First-principles data

When a bilayer of GaSe-type Ga2SSe (S-Ga-Ga-Se from the bottom) on PtSe2 with its upper layer shifted 5/6 of the cell's long diagonal from AbC CaaC stacking (stacking letters from the bottom up, uppercase anions and lowercase cations, common strained lattice, AbC AbbA at a shift of 1/3) is calculated with r²SCAN+rVV10 (remark: not checked against measurements), the energy relative to AbC AbbA stacking is 46.28 meV per unit cell, the perpendicular distance between facing atomic planes of neighbouring layers is 3.559 angstrom and the potential step (top vacuum minus bottom vacuum) is 291.6 mV.